* Zr$_5$N$_2$ (zirconium nitride) (No. 2): HISS density of states within about 0.4 eV of the Fermi level 0.425 states/eV per atom
* Nb-V-Ni compound Nb$_2$VNi (No. 40): r2SCAN+rVV10 density of states within about 0.4 eV of the Fermi level 1.181 states/eV per atom, energy of mixing from V3Ni and Nb3Ni in the Pm-3n structure 43.28 meV/atom
* MgZnRhO$_4$ (magnesium zinc rhodium oxide) (No. 74): GAM density of states within about 0.4 eV of the Fermi level 0.459 states/eV per atom, spin polarisation near the Fermi level -52.57 %, largest spin moment on one atom 0.576 μB
* ZrNi$_2$Si$_2$ (zirconium nickel silicide) (No. 139), substitutional Sn impurity at the Si site, substitution level 1/10: HSE03 density of states within about 0.4 eV of the Fermi level 0.408 states/eV per atom
* Sr$_5$Si$_2$Bi (No. 140), neutral Bi vacancy defect, 32-atom simulation cell: SCAN density of states within about 0.4 eV of the Fermi level 0.345 states/eV per atom
* Cu-Zn-Al compound Cu$_4$ZnAl (No. 12), substitutional Cd impurity at the Zn site, substitution level 1/6: vdW-DF2 (remark: doubtful) density of states within about 0.4 eV of the Fermi level 0.260 states/eV per atom
* Ca$_4$HfNb$_3$N$_8$ (calcium hafnium niobium nitride) (No. 166), neutral Nb vacancy defect, 32-atom simulation cell: optB88-vdW density of states within about 0.4 eV of the Fermi level 0.215 states/eV per atom
* HfZrGe$_2$As$_2$ (No. 99): r2SCAN+rVV10 density of states within about 0.4 eV of the Fermi level 0.304 states/eV per atom
* TaSnSe4 (C2/m): HSE06+D3(BJ) density of states within about 0.4 eV of the Fermi level 0.257 states/eV per atom
* CuAl2-type Ta$_2$Ni, substitutional Li impurity at the Ni site, 25% Li substitution: MN15-L density of states within about 0.4 eV of the Fermi level 0.945 states/eV per atom
* Mg-Y-Cu compound Mg$_3$Y$_2$Cu (No. 166), substitutional Lu impurity at the Y site, substitution level 1/8: PBEsol density of states within about 0.4 eV of the Fermi level 0.941 states/eV per atom
* Mg$_2$Cu$_3$Ge (magnesium copper germanide) (No. 194), substitutional Cd impurity at the Mg site, substitution level 1/12: r2SCAN density of states within about 0.4 eV of the Fermi level 0.200 states/eV per atom